We ran r2SCAN+D4 on tetragonal F2Na4SrTe2 [P4/mmm] (pressurized to 1 GPa) and found that its calculated min. direct gap is 0.828 eV.
We ran BEEF-vdW on orthorhombic Ag6Au2P [Immm] and found that its mean atomic volume is 18.3 Å3/atom.
We ran LDA on monoclinic NpSi2 [C2/c] (+4.5% (001) biaxial strain, out-of-plane dimension fixed) and found that its magnetization M is 0.00 μ_B/atom.
When tetragonal MoPd8 [I4/mmm] (+1.5% (001) biaxial strain, out-of-plane dimension fixed) is calculated with HSE06, the E_strained − E_unstrained is 8.267 meV/atom and the average in-plane stress (tensile positive) is 5.622 GPa.